Calculated properties

Ti on Hf's site next to interstitial N in monoclinic HfO2 (P21/c) (charge 0, spin 1/2, about C1 symmetry, nucleus: Hf with 6 O at 2.03 to 2.25 Å and 1 N at 2.24 Å, 2.24 Å from the atom with the most spin) was studied in HSE (remark: this charge is never the stable one), where its spin density integrated over the atom's Voronoi cell equals 0.006 electrons, its p-orbital spin population in the atom's PAW sphere equals 0.001 electrons and its d-orbital spin population in the atom's PAW sphere equals 0.001 electrons.
Within r2SCAN+rVV10, the etch step (*Ge)GeF3 + Br(g) → *Ge• + GeBrF3(g) (Br• breaking the last Ge-Ge back bond; once the site has reacted with 2 F2) on (110) surface of germanium with one F atop every top-layer Ge atom (1.36 nm² surface cell) (remark: not checked against measurements; without the halogen atom's spin-orbit coupling) is found to have an initial-state adsorption energy E_ads (negative values indicate binding) of -0.18 eV.
Within LAK ΔSCF on r2SCAN geometries, an O atom (neighbours Ga at 1.82 Å (which has 4 O), Ga at 1.86 Å (4 O), In at 2.23 Å (6 O)) in amorphous In-Ga oxide (In:Ga = 1:5) (defect-free, quenched sample 3) (remark: not checked against measurements; a learned potential made the glass) is found to have an O 1s core-level shift (CLS) from the mean O binding energy in the pristine film of 0.12 eV.
Within r2SCAN ΔSCF on r2SCAN+rVV10 geometries, a Cr atom (bonded to 6 C, and to 3 Ru of the surface) of intact adsorbed Cr(CO)6 on bare Ru(0001) (coverage 0.99 per nm²) (remark: its lab check passed, but had no case like this; its calibration, in a metal, may not carry over; at best metastable, as a reacted form is lower; less sure for a transition metal in a compound) is found to have a Cr 2p3/2 binding energy (referenced to the Fermi level, calibrated to one measured line) of 574.29 eV.
Al(N(CH3)2)3 adsorbed on Al/Sc-terminated Al3Sc(111) precovered with 2.0 acac per nm² (2.03 nm² cell, acac: acetylacetonate) was studied in RPBE//rev-vdW-DF2 (remark: the same calculation in rev-vdW-DF2 missed its lab check on clean surfaces; the layer rearranges into a higher form than its reference, and a lower one may exist), where its E_ads (negative if bound) equals 0.42 eV and its weakening of adsorption relative to the clean surface (positive if weaker) equals 0.74 eV.
The reaction Ti* + F* + HI(g) → TiI* + HF(g) at a top Ti atom (originally bonded to 4 O and 2 F) on fluorinated anatase TiO2 (101) slab with 10.3 F atoms per square nanometre (1.16 nm² surface cell) was studied in r2SCAN+rVV10 (remark: not checked against measurements), where its reaction energy for uptake of the ligand equals 0.20 eV.
Within RPBE on r2SCAN+rVV10 geometries, a ferroelectric o-phase (Pca21) HfO2 (111) layer between two grounded Re (0001) contacts (6-cation-layer monodomain film, sharp interfaces, hcp Re electrodes strained to the film lattice, P referenced to cubic fluorite) (remark: the same calculation in HSE06 missed its lab check) is found to have a conduction-band offset from the electrode Fermi level (P away from the interface) of 1.78 eV, a Schottky barrier for electrons ΦBn (P toward the contact) of 1.96 eV, a p-type SBH (polarization away from the interface) of 2.76 eV and a hole barrier Φh at the interface with positive bound polarization charge of 2.58 eV.
Within rev-vdW-DF2, CH3CH(CH3)OH adsorbed on Ir(111) precovered with 1.9 (EtCp) per nm² (1.61 nm² cell) (remark: this method missed its lab check on clean surfaces) is found to have an E_ads (negative if bound) of -0.71 eV.
The band of the Hf-Cl stretch of Cl bonded to Co and Hf (one mode per cell) at the reacting site after the step HfCl4 → HfCl3* + Cl* on clean Co(0001) (cell area 0.8 nm²) was studied in rev-vdW-DF2 (remark: the product may have lower forms), where its ⟨d⟩ of the stretching bonds equals 2.390 Å.
An F atom (bonded to Si of the surface; one of 2 alike) of reacted CHF3 (split into CHF (on N) and 2 × F (on Si)) on bare β-Si3N4 (0001) surface (adsorbed at a surface density of 0.67 × 10¹⁴ per cm²) was studied in r2SCAN ΔSCF on r2SCAN+rVV10 geometries (remark: its lab check passed, but had no case like this; the surface is metastable, as it has a lower form; other products may be lower), where its F 1s binding energy (referenced to the vacuum level of the adsorbate-free surface, calibrated to one measured line) equals 691.37 eV.
An ordered monolayer of the thiol C12H23F3S (R-SH → RS* + ½ H2, R = 12,12,12-trifluorododecyl) on clean Al(111) (molecules packed at 4.84 per nm², 1 to a cell) was studied in BEEF-vdW on rev-vdW-DF2 geometries (remark: this kind of calculation missed its lab check; such changes were mostly too negative; a thicker slab binds a little more weakly), where its Φ_coated − Φ_uncoated equals 0.70 eV.
Within r2SCAN on HSE06 geometries, Hf substituting for Al in wurtzite AlN (P63mc, No. 186) (charge 0, spin 1/2, about Cs symmetry, nucleus: N with 3 Al at 1.87 to 1.90 Å and 1 Hf at 2.12 Å, 2.12 Å from the atom with the most spin) is found to have an e²Qq/h (¹⁴N) of -0.80 MHz and a spin density integrated over the atom's Voronoi cell of 0.036 electrons.